monoclinic BePbPSb [No. 9]
functional: DFT-LDA
N(E) within ~0.2 eV of EF: 0.114 states/eV per atom

Sr2Os4GeP3 [Amm2], at 9 GPa
functional: N12
N(E) within ~0.2 eV of EF: 0.359 states/eV per atom

NbVPd6 [P-6m2]
functional: r2SCAN meta-GGA
N(E) within ~0.2 eV of EF: 0.600 states/eV per atom
DOS spin polarization near EF: 25.11 %
VRH shear modulus G: 72.86 GPa
Hill-averaged Young's modulus: 194.8 GPa
elastic modulus C11: 321.4 GPa
elastic modulus C12: 138.7 GPa

hexagonal BaCo2Si [No. 194], -1.2% biaxial strain parallel to (0001)
functional: DFT-LDA
N(E) within ~0.2 eV of EF: 1.200 states/eV per atom
DOS spin polarization near EF: -41.41 %
largest on-site spin moment: 0.477 μB